According to PBEsol ΔSCF on r2SCAN geometries, the O–Y complex (O_i–Y_La) in hexagonal La2O3 (charge -2, on the O site with 4 La at 2.37 to 2.45 Å, atom: Y with 5 O at 2.21 to 2.33 Å, part of the defect) (remark: such values missed their lab check, which had only other elements) has an Y 3d core-level shift with respect to Y_La in the 0 charge state of -0.56 eV.